Simulation summary

- adsorbate-free GaN(10-10), ordered monolayer of the thiol C7H8S (R-SH → RS* + H*, R = benzyl, H* on a surface anion), 3.04 molecules per square nanometre, with 1 in the computational cell: rev-vdW-DF2 (remark: this kind of calculation missed its lab check; such tilts were far too large) tilt of the tails from the surface normal 54 degrees
- clean ruthenium (0001) surface, ordered monolayer of the carboxylic acid C7HF5O2 (R-COOH → RCOO* + ½ H2, R = pentafluorophenyl), 2.65 molecules per square nanometre, with 1 in the computational cell: rev-vdW-DF2 (remark: this kind of calculation missed its lab check; such tilts were far too large) tilt of the tails from the surface normal 1 degrees
- clean palladium (111) surface, ordered monolayer of the thiol C12H26S (R-SH → RS* + ½ H2, R = dodecyl), 3.81 molecules per square nanometre, with 1 in the computational cell: rev-vdW-DF2 (remark: this kind of calculation missed its lab check; r2SCAN+rVV10's magnetism here may be an artefact; such tilts were far too large) tilt of the tails from the surface normal 48 degrees
- clean copper (100) surface, ordered monolayer of the thiol C11H25NS (R-SH → RS* + ½ H2, R = 11-aminoundecyl), 3.94 molecules per square nanometre, with 1 in the computational cell: rev-vdW-DF2 (remark: this kind of calculation missed its lab check; without the metal adatoms that real thiolates bind; such tilts were far too large) tilt of the tails from the surface normal 48 degrees
- clean aluminum (111) surface, ordered monolayer of the thiol C10H5F17S (R-SH → RS* + ½ H2, R = 1H,1H,2H,2H-perfluorodecyl), 2.9 molecules per square nanometre, with 1 in the computational cell: rev-vdW-DF2 (remark: this kind of calculation missed its lab check; such tilts were far too large) tilt of the tails from the surface normal 49 degrees
- bare (1-102) surface of α-Al2O3, ordered monolayer of the phosphonic acid C4H11O3P (R-PO(OH)2 → RPO3H* + H*, R = butyl, H* on a surface anion), 4.11 molecules per square nanometre, with 1 in the computational cell: rev-vdW-DF2 (remark: this kind of calculation missed its lab check; such tilts were far too large) tilt of the tails from the surface normal 41 degrees
- clean (001) surface of monoclinic ZrO2, ordered monolayer of the thiol C18H38S (R-SH → RS* + H*, R = octadecyl, H* on a surface anion), 3.73 molecules per square nanometre, with 1 in the computational cell: rev-vdW-DF2 (remark: this kind of calculation missed its lab check; such tilts were far too large) tilt of the tails from the surface normal 50 degrees
- bare tetragonal SrTiO3(001), TiO2-ended, ordered monolayer of the amine C18H39N (R-NH2 → RNH2*, R = octadecyl), 3.3 molecules per square nanometre, with 1 in the computational cell: rev-vdW-DF2 (remark: this kind of calculation missed its lab check; such tilts were far too large) tilt of the tails from the surface normal 54 degrees
- bare Pt(111), ordered monolayer of the phosphonic acid C11H25O3P (R-PO(OH)2 → RPO3H* + ½ H2, R = undecyl), 5 molecules per nm², 1 per cell: rev-vdW-DF2 (remark: this kind of calculation missed its lab check; such tilts were far too large; includes a rearrangement of the surface) tilt of the tails from the surface normal 33 degrees
- bare Ir(111), ordered monolayer of the phosphonic acid C18H39O3P (R-PO(OH)2 → RPO3H* + ½ H2, R = octadecyl), 5.24 molecules per nm², 1 per cell: rev-vdW-DF2 (remark: this kind of calculation missed its lab check; such tilts were far too large) tilt of the tails from the surface normal 4 degrees
- clean titanium (0001) surface, ordered monolayer of the carboxylic acid C9H18O2 (R-COOH → RCOO* + ½ H2, R = octyl), 4.49 molecules per square nanometre, with 1 in the computational cell: rev-vdW-DF2 (remark: this kind of calculation missed its lab check; r2SCAN+rVV10's magnetism here may be an artefact; such tilts were far too large; a carboxylate has bent over, and binds through its carbon too; without spin, though the layer may be magnetic) tilt of the tails from the surface normal 39 degrees
- OH-saturated 4H-SiC(0001), each outermost Si carrying one OH, ordered monolayer of the aminosilane C12H29NSi (O-H* + R-SiMe2(NMe2) → O-SiMe2R* + HNMe2, R = octyl), 2.04 molecules per square nanometre, with 1 in the computational cell: rev-vdW-DF2 (remark: this kind of calculation missed its lab check; on the hexagonally stacked one of this polytype's two terraces; such tilts were far too large) tilt of the tails from the surface normal 62 degrees